Computed values

| crystal | symmetry | case | experiment | theory | remark | result |
|---|---|---|---|---|---|---|
| cubic perovskite BaNbO3 | - | Gd atom occupying a Nb lattice site, sublattice concentration 1/7 | - | DFT-PBEsol | - | lattice constant a 4.117 Å; mean distance from the doped site to its 6 nearest neighbours 2.214 Å; change in volume per atom 3.293 % |
| hexagonal MgYRh(10-10) slab | P-62m | film thickness 6.3 Å | - | DFT-HSE06 | doubtful: it includes the strain energy of another functional's geometry | surface energy 1.20 J/m2 |
| monoclinic VNi5 | C2/m | - | - | MEAM (force field) | without LO-TO splitting | top optical phonon 443 cm-1 |
| SrSiAs2O8 | - | film, in (100) orientation,, thickness: approx. 12 Å, indexing: ordered cell, substitution: S for outermost O | - | DFT-PBEsol | - | density of states within about 0.2 eV of the Fermi level 0.364 states/eV per atom |
| tetragonal TaMnIrRh | I-4m2 | neutral Rh-on-Ir antisite, 32 atoms per supercell | - | DFT-HSE06 | - | density of states within about 0.4 eV of the Fermi level 0.422 states/eV per atom; net spin moment of the cell 0.000 μB; largest spin moment on one atom 4.177 μB |
| SrAu2Cu | R-3m | (11-20) surface, 11.1 Å film | - | DFT (LDA) | - | density of states within about 0.2 eV of the Fermi level 0.312 states/eV per atom |
| rhombohedral Sc4PdAu2Ga | R-3m | - | - | DFT-PBEsol | - | density of states within about 0.4 eV of the Fermi level 0.744 states/eV per atom |
| CsPbBr3 | Cmcm | (100) surface, 8.9 Å film | CsPbBr3 (Pnma): ionisation energy 5.91 eV (film, UPS) | DFT-PBEsol | - | ionization energy 5.60 eV |
| tetragonal Pb5SSe4(001) slab | I4/m | film thickness 12.1 Å | - | DFT-r2SCAN | - | ionization energy 4.63 eV |
| monoclinic Cu4Cd2Si2Te3Se5 | Cm | - | - | r2SCAN+SOC | doubtful: it includes the strain energy of another functional's geometry | energy of mixing from Cu2CdSiTe4 and Cu2CdSiSe4 in the Aem2 structure 13.18 meV/atom |
| hexagonal MnAu3(0001) slab | P63/mmc | film thickness 11.7 Å | - | DFT-r2SCAN | not the ground state | density of states within about 0.2 eV of the Fermi level 0.323 states/eV per atom; largest spin moment on one atom 4.534 μB |
| Ga3AlN3P | Pm | neutral N interstitial, 32-atom cell, from the pure elements | - | DFT (LDA) | doubtful: it includes the strain energy of another functional's geometry | defect formation energy 1.81 eV |
| trigonal YGaN2 | P3121 | - | - | DFT-PBEsol | - | volume 13.6 Å³/atom |
| Sc2Se | - | film, in (100) orientation,, ca. 7 Å thick, outermost scandium exchanged for silver | - | DFT-r2SCAN | - | work function 4.04 eV |
| Ni5Ge | - | film, in (100) orientation,, ca. 11 Å thick, outermost nickel exchanged for platinum | - | HISS | - | net moment 0.48 μB/atom |
| monoclinic Hf6CuZn5 | C2/m | neutral Hf-on-Zn antisite (site 3 of 3), 24 atoms per supercell | - | DFT-HSE06 | - | density of states within about 0.4 eV of the Fermi level 0.704 states/eV per atom |
| orthorhombic La2Rh5B4 | Fmmm | - | - | DFT-HSE06 | doubtful: it includes the strain energy of another functional's geometry | energy of formation -0.88 eV/atom |
| rhombohedral ZnHfN2(11-20) slab | R-3m | film thickness 8.3 Å | - | DFT-HSE06 | - | electron affinity 2.35 eV |
| Ba2InGa3O8 | R-3m | - | - | DFT-HSE06 | - | computed band gap 2.90 eV |
| TiNbGa6 | P4/mmm | Pb substituting for Ga (next to 8 Ga and 4 Nb), 1 in 24 | - | HISS | - | density of states within about 0.4 eV of the Fermi level 0.188 states/eV per atom |
| Ti6Al2P | P-62m | neutral P-on-Al antisite, 54-atom cell | - | DFT-r2SCAN | - | density of states within about 0.4 eV of the Fermi level 0.808 states/eV per atom |
| TiFePt2 | - | (100) film, about 8 Å thick ({110} on the underlying tetragonal axes), with Mn for the outermost Fe | - | PBEsol+DMFT | - | largest lasting moment of a d shell in the paramagnet 4.004 μB; largest instantaneous moment of a d shell 4.079 μB |
| orthorhombic LaY2RhPd2Sn3(010) slab | Amm2 | film thickness 6.5 Å | - | HSE03 | - | computed band gap 0.00 eV |
| orthorhombic FeCoPt4Ni6 | Immm | - | - | EAM (force field) | - | transverse speed of sound in a polycrystal 1.981 km/s; elastic Debye temperature 291.4 K |
| trigonal Mg2ScPd2 | P-3m1 | - | - | BLYP | - | density of states within about 0.2 eV of the Fermi level 0.559 states/eV per atom |
| cubic CaCu3Sn4O12 | Im-3 | Se atom occupying an O lattice site, sublattice concentration 1/24 | - | DFT-PBEsol | doubtful: two programs disagree under PBEsol | computed gap between filled and empty levels 0.000 eV |
| NiSi (nickel monosilicide) | - | film, in (001) orientation,, ca. 11 Å thick, outermost nickel exchanged for iridium | - | optB88-vdW | - | density of states within about 0.2 eV of the Fermi level 0.361 states/eV per atom |
| monoclinic NiAu5In4(110) slab | C2/m | film thickness 11.8 Å | - | DFT-HSE06 | - | computed band gap 0.00 eV |
| Fe3SnGe | - | film, in (10-11) orientation,, film thickness ~8 Å, plane indexed on the ordered lattice | - | PBEsol+DMFT | - | largest lasting moment of a d shell in the paramagnet 2.068 μB; largest instantaneous moment of a d shell 2.462 μB |
| trigonal Ca6Sn2O | P-3m1 | neutral He in an interstitial position, 27 atoms per supercell | - | DFT-r2SCAN | - | largest shift of a host atom 0.232 Å |
| rhombohedral CdIn4P4Se(11-20) slab | R3m | film thickness 4.2 Å | - | DFT-HSE06 | - | computed band gap 2.51 eV |
| SnGe2Si5 | Pm | Ga substituting for Ge (next to 3 Si and 1 Sn), 1 in 8 | - | DFT-PBEsol | - | substitution energy 0.36 eV |